{"formula": "LaInSe2", "sg": "R-3m", "xc": "r2SCAN meta-GGA", "CBM effective mass [m0]": 1.00}